Computed values

Formula & Symmetry & Functional & Result \\
\hline
Ba$_5$PdAu$_4$ & P4/mmm, #123 & r2SCAN & 450 nm reflectance 37 %; 550 nm reflectance 40 %; 633 nm reflectance 40 %; 650 nm reflectance 40 % \\
YMnSi & Pnma, #62 & r2SCAN & free-carrier plasma frequency 1.85 eV; rms Fermi velocity ⟨v_F²⟩^(1/2) 1.71 ×10⁵ m/s; ρ$_{0λ}$ product 26.5 ×10⁻¹⁶ Ω m²; plasma frequency along the direction where it is lowest 1.69 eV; highest plasma frequency ω$_p$ in any direction 2.05 eV; ρλ product along the best axis 21.7 ×10⁻¹⁶ Ω m² \\
Mn$_7$(PO$_4$)$_6$ & P$\bar{1}$, #2 & r2SCAN+U shifted to the HSE06 gap & zero-frequency electronic refractive index 1.87; electronic part of the relative permittivity (ε$_{el}$) 3.51; index of refraction at 589 nm 2.12; long-wavelength birefringence 0.229; double refraction for 589 nm light 0.621; E$_{onset}$ (direct absorption, α = 1/μm) 2.04 eV \\
Fr$_3$Na$_2$F$_5$ & I4/mmm, #139 & r2SCAN shifted to the HSE06 gap+SOC & zero-frequency electronic refractive index 1.54; electronic part of the relative permittivity (ε$_{el}$) 2.38; index of refraction at 589 nm 1.55; long-wavelength birefringence 0.006; double refraction for 589 nm light 0.006; Abbe's number 68 \\